First-principles data

Task: estimate the DFT (r2SCAN) result for chalcopyrite ZnGeSb2 in I-42d.
Answer: compression modulus 53 GPa

Task: estimate the DFT (r2SCAN) result for FePdSb6 in Pn-3.
Answer: compression modulus 89 GPa

Q: What does r2SCAN+rVV10 give for ZrSnO4 in Cmmm?
A: The compression modulus is 214 GPa.

Task: estimate the r2SCAN+rVV10 result for Hg7Cd16IrSe16S8 in P1.
Answer: compression modulus 57 GPa

Task: estimate the DFT (r2SCAN) result for Sc4As3Se in Cmmm.
Answer: compression modulus 92 GPa

Task: estimate the DFT (LDA) result for Ta5Ge3B in P63/mcm.
Answer: compression modulus 230 GPa

Task: estimate the r2SCAN+rVV10 result for Mg4Ni5Sb4 in R3m.
Answer: compression modulus 103 GPa

Task: estimate the DFT (r2SCAN) result for VFe3Ni12 in P4/mmm.
Answer: compression modulus 219 GPa

Task: estimate the r2SCAN+rVV10 result for Pd5Se4 in P2_1/c.
Answer: compression modulus 117 GPa

Q: What does DFT (r2SCAN) give for TiIrCu in P6_3/mmc?
A: The compression modulus is 228 GPa.

Task: estimate the DFT (r2SCAN) result for Li7Mo12S16 in P1.
Answer: compression modulus 68 GPa

Task: estimate the r2SCAN+rVV10 result for CdZnPb2Sb4 in I-4.
Answer: compression modulus 43 GPa